With DFT-PBEsol, we obtain for LiSr2LaSe4 (space group P2/m) a hole mass (harmonic mean over directions) of 0.707 m_e, a shear modulus (Hill average) of 26.19 GPa, a Young's modulus (Hill average) of 65.89 GPa, a Poisson's ratio (Hill average) of 0.258 and a longitudinal speed of sound in a polycrystal of 4.102 km/s. Calculations on LiTaO2 (space group P6_3/mmc) with DFT-PBEsol yield a hole mass (harmonic mean over directions) of 0.649 m_e, a shear modulus (Hill average) of 115.4 GPa, a Young's modulus (Hill average) of 283.1 GPa, an elastic constant C11 of 478.7 GPa, an elastic constant C12 of 119.2 GPa and an elastic constant C13 of 48.72 GPa.